First-principles data

formula & symmetry & system & method & remark & maximum zone-center phonon frequency (no LO-TO splitting) [1/cm] \\
\hline
In₂Al₃GaAs₄P₂ & Cm & pressure: 1 GPa & hybrid DFT (HSE06) & without LO-TO splitting & 394 \\
HgGeS & P3m1 & - & DFT-LDA & doubtful: it relaxed to a cell whose proportions differ from the given one's by over 8%; without LO-TO splitting & 356 \\
ZrNbSiC & P6₃mc & - & DFT (PBEsol) & without LO-TO splitting & 607 \\
Mg₄RhAg & P4/mmm & pressure: 3 GPa & PET-OMAD-S (machine-learned potential) & without LO-TO splitting & 352 \\
Tl₂CdSnTe₄ & I-42m & - & DFT (PBEsol) & without LO-TO splitting & 177 \\
YZnSn2 & P4/nmm & - & MACE-MPA-0 (machine-learned potential) & without LO-TO splitting & 169 \\
defect chalcopyrite manganese thiogallate & - & - & hybrid DFT (HSE06) & without LO-TO splitting & 358 \\
Ag3Cu & Pm-3m & - & PET-OMAD-S (machine-learned potential) & without LO-TO splitting & 192 \\